one added water molecule (whole or as two hydroxyls) in amorphous Ga-Zn oxide (Ga:Zn = 1:5), at a site beside a void where it rests at charge 0 as two hydroxyls, with O bonded to Zn at 2.01 Å, Zn at 2.05 Å, Zn at 2.09 Å, and O bonded to Ga at 1.94 Å, Zn at 2.07 Å, Zn at 2.12 Å, Fermi level at the conduction band minimum, against water vapour / DD-PBE0 (remark: a learned potential made the glass; not checked against measurements, and a related check on crystals missed; without dispersion; one site in one model; includes a lasting rearrangement of the glass) / formation energy at charge 0: -1.12 eV
amorphous In-Ga-O with In:Ga = 3:1, In atom (bonded to 6 O; 3.76 Å from the defect) at interstitial H (charge -1; as H on metal; nearest metals In at 1.8 Å, In at 2.0 Å, Ga at 2.8 Å, In at 3.0 Å and Ga at 3.1 Å) / DFT-r2SCAN (remark: not checked against measurements; a learned potential made the glass; usually not the lowest form at this charge; without the cell's charged background, about 0.2 eV higher per unit of positive charge; with the core hole its sign may differ) / In 1s BE shift (initial state only) vs. mean In BE of the defect-free film: -0.12 eV / In 1s binding energy shift without final-state effects, relative to the same atom in the absence of the defect: -0.21 eV
atomic chlorine adsorbed on iridium (111) / detailed balance with unit sticking on rev-vdW-DF2 (remark: this method missed its lab check on binding energies) / log10 of the thermal desorption rate constant k_des in s⁻¹ at 200 °C: -19.5 / log10 of the thermal desorption rate constant k_des in s⁻¹ at 300 °C: -13.6 / log10 of the thermal desorption rate constant k_des in s⁻¹ at 400 °C: -9.4
Pd16S7 (space group I-43m, cubic), r2SCAN structure / LAK + Boltzmann transport with a constant mean free path (remark: the same calculation in r2SCAN missed its lab check) / n_H(295 K) from the magnitude of the mean Hall coefficient: 6.20 ×10²² cm⁻³ / Hall mobility at 295 K normalized to a 1 nm mean free path: 0.363 cm² V⁻¹ s⁻¹
molybdenum phosphide (MoP) (space group P-6m2, hexagonal), freestanding 1.11-nm-thick (0001)-oriented thin film, 7 atomic layers, both faces Mo-terminated, with 5.5 N atoms/nm² adsorbed in an ordered layer on the top face, 300 K, current along [11-20] / DFT-r2SCAN (remark: not checked against measurements) / ballistic conductance per unit width: 6.12 G₀/nm / G_ballistic/A: 0.426 ×10¹⁵ S/m² / per-area ballistic conductance ratio (G/A)/(G/A)_bulk: 0.710 / electrical conductivity normalized to the bulk value for the same constant relaxation time: 0.299 / ballistic conductance normalized to the clean-film value in the same crystallographic direction: 0.754
SnO2 (space group P42/mnm) with 2.08% of the Sn atoms replaced by Ta (5.7×10²⁰ cm⁻³), periodic array of neutral dopants, at the undoped r2SCAN lattice, no spin-orbit coupling / LAK on r2SCAN geometries (remark: the same calculation in HSE06 missed its lab check) / ΔE_BM (pristine host, rigid-band model, equal electron density): 0.990 eV / optical effective mass of the undoped host in the rigid-band approximation at the same electron concentration: 0.350 m_e / unscreened intraband plasma energy ħω_p of the dopant-free host with the Fermi level rigidly shifted to the same electron density: 1.50 eV
α-cristobalite SiO2(101) with 4.9 single silanols per nm², reaction O-TaCl4* + AlMe3 → O-TaMeCl3* + AlMe2Cl (ligand swap with a co-reactant; following O-H* + TaCl5 → O-TaCl4* + HCl; the grafted Ta is bonded to one O and one OH of the surface), 1.63 nm² cell / transition-state theory on r2SCAN+rVV10 (remark: not checked against measurements; the products lie above the transition state) / log₁₀ of the first-order rate constant for reaction from the adsorbed state, in s⁻¹, at 100 °C: 8.4 / log₁₀ of the first-order rate constant for reaction from the adsorbed state, in s⁻¹, at 200 °C: 9.2 / log₁₀ of the first-order rate constant for reaction from the adsorbed state, in s⁻¹, at 300 °C: 9.7 / log₁₀ of the first-order rate constant for reaction from the adsorbed state, in s⁻¹, at 400 °C: 10.0
unpassivated a-HfO2 slab without adsorbates, reaction MoCl5 → MoCl4* + Cl* at a full inhibitor layer of aniline (bound by aniline → C6H6N* + H*; 1.7 per nm²), less one molecule per cell,, 1.19 nm² cell / optB88-vdW//r2SCAN+rVV10 (remark: not checked against measurements; its electronic state is in doubt; one patch of a glass that a learned potential made; the reference layer relaxed to a lower form) / ΔE‡ relative to the separated reactants: -2.31 eV / transition-state energy relative to the adsorbed state: 0.52 eV
rock-salt MgO supercell with 8 of its 16 Mg atoms replaced by Be, one quasi-random cell, stress-free, space group P1, pseudocubic axes a ≤ b ≤ c, single domain at 0 K and fixed strain / DFT-PBEsol (remark: the same calculation in r2SCAN+rVV10 missed its lab check; the rock-salt cell is probably only metastable; r2SCAN+rVV10 misses the rise in permittivity seen in real (Be,Mg)O films) / min. principal dielectric constant (static): 9.32 / median eigenvalue of the static permittivity tensor ε_s: 11.5 / static relative permittivity ε_r (maximum principal value): 20.2
sublimation 1/4 Cu4(hmds)4(s) → CuC6H18NSi2(g), molecular crystal, space group P2/c, 2 formula units per primitive cell / PBE0-D4//rev-vdW-DF2 (remark: the same calculation in rev-vdW-DF2 missed its lab check on differences between like compounds) / static-lattice sublimation energy: 282.9 kJ/mol / sublimation enthalpy at 298 K, estimated as the static lattice energy magnitude minus 2RT: 277.9 kJ/mol
V_O–H complex near the a-SiO2/a-InGaZnO4 interface, 1.3 Å into the amorphous InGaZnO4 from interface 1 / DFT-r2SCAN (remark: one site in one model; one charge is only metastable; the passivant doesn't stay bonded at the defect; includes a wider rearrangement of the stack; the same calculation in HSE06 missed its lab check) / trap energy E_T − E_V for the +3/+2 transition, with respect to the a-InGaZnO4 valence band: 2.83 eV
an isolated pair of neutral Br and Zr atoms, lowest electronic state found, relative to the separate atoms / scalar-relativistic ωB97M-V (remark: not checked against measurements) / potential energy of interaction with the atoms 2.2 Å apart: -3.512 eV